{"formula": "ZrNb₄Ir₅", "sg": "P4/mmm", "xc": "r2SCAN", "minimum Nb–Ir interatomic distance [angstrom]": 2.77, "minimum Zr–Ir interatomic distance [angstrom]": 2.88}
{"formula": "Ta₃MoGa₂C₂", "sg": "P3m1", "xc": "r2SCAN", "minimum Mo–C interatomic distance [angstrom]": 2.12, "minimum Ta–C interatomic distance [angstrom]": 2.17, "minimum Mo–Ga interatomic distance [angstrom]": 2.73, "minimum Ta–Ga interatomic distance [angstrom]": 2.80}